- VNb₃₁Ge₁₅B in Cm, #8: DFT-r2SCAN formation energy -0.50 eV/atom
- BiCsO₂ in C2/c, #15: r2SCAN+rVV10 formation energy -1.51 eV/atom
- Ni₂LiSi in Fm3̄m, #225: DFT-r2SCAN formation energy -0.48 eV/atom
- V3Ni6Al in P21/m: DFT-r2SCAN formation energy -0.27 eV/atom
- V₆CN in P312, #149: DFT-r2SCAN formation energy -0.55 eV/atom
- Na₃Ge₃TaSi₂O₁₄ in P1, #1: DFT-r2SCAN formation energy -2.38 eV/atom
- Bi₂Al₃₁Sb₁₅As₁₆ in C2, #5: HSEsol formation energy -0.37 eV/atom
- Hf₂LaKTe₂O₁₂ in Pc, #7: DFT-r2SCAN formation energy -2.51 eV/atom
- Zn8Ge3SiO16 in P-4: DFT-r2SCAN formation energy -1.86 eV/atom
- Pt₅Mg₃B in P6̄2m, #189: DFT-r2SCAN formation energy -0.72 eV/atom
- PdNd₂BaO₅ in P4/mbm, #127: r2SCAN+rVV10 formation energy -2.93 eV/atom
- CaPdO3 in P21/m: DFT-r2SCAN formation energy -1.70 eV/atom
- CaO in P6₃/mmc, #194: DFT-r2SCAN formation energy -3.18 eV/atom; vs experimental value: CaO (Fm-3m): formation enthalpy = -152 kcal/mol (heat of oxidation per mole of metal)
- PdZn₃O₄ in P4₂/mmc, #131: DFT-r2SCAN formation energy -1.34 eV/atom
- Y₄Te₃S₃ in R3m, #160: HSE06+D3 formation energy -1.92 eV/atom
- Pt₂Nd₂Ca in R3̄, #148: DFT-r2SCAN formation energy -1.02 eV/atom